Computed values

| compound | case | functional | remark | segregation energy relative to the equivalent site in bulk NiAl (negative if bound), most stable site [eV] |
|---|---|---|---|---|
| Ag substituting for Ni at the Σ5 (310)[001] symmetric tilt grain boundary in CsCl-type NiAl | 1.29 solute atoms per nm² | RPBE | not checked against measurements | -0.71 |